Computed values

formula, space group, system, functional, remark, result
gas-phase conversion of W(CH3)6 to W(SiH3)(CH3)5 via silylation by SiH4 with release of CH4, -, -, PW6B95-D3(BJ)//ωB97X-D3(BJ), not checked against measurements, "activation enthalpy at 298 K (from separated reactants, singlet path) 46.1 kJ/mol"
non-crystalline Al2O3 layer over a non-crystalline InGaZnO4 underlayer, -, "O vacancy (charge 0; 3.9 Å into the amorphous InGaZnO4 from the interface; nearest its centre are Ga at 1.4 Å, Zn at 1.8 Å and Ga at 2.1 Å) in a stack", PBEsol on HSE06 geometries, atoms' shifts narrowly missed their lab check; one small model of the interface; includes a wider rearrangement of the stack, "initial-state Ga 2p binding-energy shift caused by the defect (one atom 2.7 Å from the defect's centre) -0.09 eV; initial-state O 1s binding-energy shift caused by the defect (one atom 2.8 Å from the defect's centre) -0.08 eV; initial-state O 1s binding-energy shift caused by the defect (one atom 2.9 Å from the defect's centre, the 3rd highest in value of 3 sorts there) -0.41 eV; initial-state O 1s binding-energy shift caused by the defect (one atom 2.9 Å from the defect's centre, the 2nd highest in value of 3 sorts there) -0.15 eV; initial-state O 1s binding-energy shift caused by the defect (one atom 2.9 Å from the defect's centre, the highest in value of 3 sorts there) -0.09 eV; initial-state O 1s binding-energy shift caused by the defect (one atom 3.0 Å from the defect's centre) -0.14 eV"
amorphous In-Zn-O with In:Zn = 1:3, -, "Zn atom (bonded to 4 O at 1.91 to 2.04 Å), defect-free, quenched sample 6", r2SCAN with semicore states, such values missed their lab check; a learned potential made the glass, quadrupole coupling C_Q of ⁶⁷Zn -10.9 MHz
O diffusion along the coincidence interface of Cu(111) with Ta-terminated trigonal Ta2N(0001), -, "matched at 13:9 surface cells, rotated by 13.9°, Ta2N strained by -1.2% and -1.2%", r²SCAN, this method missed its lab check; an idealized interface, energy of the substitutional O above the most stable state of O there 0.11 eV; energy of the interstitial O above the most stable state of O there 0.00 eV
amorphous In-Ga-Zn oxide (In:Ga:Zn = 1:1:2), -, "O atom (bonded to 2 Ga and 1 Zn at 1.82 to 1.98 Å), defect-free, quenched sample 8", LAK on r2SCAN geometries, such values missed their lab check; a learned potential made the glass, quadrupole coupling C_Q of ¹⁷O 5.43 MHz
O vacancy in the interfacial region of orthorhombic HfO2(100) on amorphous Al2O3, -, "2.1 Å into the orthorhombic HfO2 from interface 2, at a site bonded to 3 Hf", HSE, one site in one model; shallow levels aren't counted, stable charge with the Fermi level at the VBM of orthorhombic HfO2 2 e; stable charge with the Fermi level at the CBM of orthorhombic HfO2 -2 e
bilayer of boron phosphide on WSSe (Se-W-S from the bottom) in AbA Bc stacking, -, "sites lettered from the bottom, anions in capitals, strained to a common lattice", HSE06-D3(BJ) on r2SCAN+rVV10 geometries, not checked against measurements, electrostatic potential step (vacuum above minus below) -619.4 mV
OH adsorbed on Rh(111) precovered with 1.9 (MeCp) per nm², -, 1.57 nm² cell, rev-vdW-DF2, this method missed its lab check on clean surfaces; the clean surface's cell may differ in width, change in adsorption energy from the clean surface (positive if weaker) -0.01 eV
rutile tin dioxide, No. 136, "Y_Sn center, net spin 2 μB at charge +1 and 1 μB at charge 0", HISS, "such barriers missed their lab check, and real ones can be far lower", classical capture barrier from the configuration-coordinate curves (electron capture at charge +1) 0.46 eV; Marcus capture barrier (electron capture at charge +1) 0.49 eV; classical capture barrier from the configuration-coordinate curves (hole capture at charge 0) 0.04 eV; Marcus capture barrier (hole capture at charge 0) 0.04 eV
bulk BAs (F-43m) in which 1.56% of the arsenic sites are occupied by sulfur (impurity density 5.7×10²⁰ cm⁻³), -, "periodic array of neutral dopants, at the undoped r2SCAN lattice, no spin-orbit coupling", HSE06 on r2SCAN geometries, not checked against measurements, "band velocity relative to the undoped band's (corrected for the array's band folding, at the Fermi surface) 0.96; spectral weight kept by the unfolded band (at the Fermi surface) 85 %; share of the band on S (at the Fermi surface) 5.3 %; share of the band on the replaced atom before doping (at the Fermi surface) 0.9 %"
amorphous SiO2 surface with 4.1 OH groups per nm², -, "band of the antisymmetric C-H stretch of CH3 bonded to C (mixed with the antisymmetric C-H stretch of CH3 bonded to N; 3 modes per cell) at the reacting site before the step (O)2Hf(NEtMe)2* + H2O → (O)2Hf(NEtMe)(OH)* + HNEtMe (earlier: Hf(NEtMe)4 binds at O-H and loses NEtMe as HNEtMe, then the grafted group loses NEtMe as HNEtMe to another O-H), 1.5 nm² cell", GGA-PBEsol, "not checked against measurements; one small patch, and a learned potential made the glass", "infrared intensity (per cell, field normal to the surface) 6.7 km/mol"
unsupported (-111) nanosheet comprising 6 cationic layers of m-ZrO2 (P21/c), -, "bare, doped with 1 Ca for Zr and 1 O vacancy per 44 Å² cell, dopants in the outermost cation layer", r2SCAN+rVV10, not checked against measurements, solution energy (taking up rock-salt CaO and giving off monoclinic ZrO2) -0.557 eV per Ca; change on doping in the vacuum-level step (face near the dopants minus far face) -0.83 eV